Computed values

Calculations on Ga$_2$AlAs$_3$ [No. 156] (lattice parameters set to Ga$_2$AlP$_3$ values) with r2SCAN0 yield a computed bandgap energy of 2.69 eV.

Calculations on Ti$_3$Ir$_2$NiGa$_3$ [No. 189] with GGA-PBEsol yield an atomic volume of 14.3 Å3/atom.

With GGA-PBEsol, we obtain for NaMg$_2$AlSe$_4$ [No. 121] a computed bandgap energy of 2.43 eV.

Calculations on BaNi$_2$P$_2$ [No. 139] with PBEsol+SOC yield an electronic density of states near the Fermi level (within about 0.2 eV) of 0.729 states/eV per atom.